compound  symmetry  system  method  remark  result
NaHClBr  Cm  (010) surface, 6.6 Å film  r²SCAN  -  distance between the top and bottom atomic planes of the slab 4.572 Å; smallest interatomic separation 1.418 Å
RbAuSeS2(100) slab  C2/c  slab thickness = 9.1 Å  HSE06  doubtful: the cells may differ in a second way, such as a distortion that only some of them made, so their differences needn't come from the stated change  distance between the top and bottom atomic planes of the slab 7.299 Å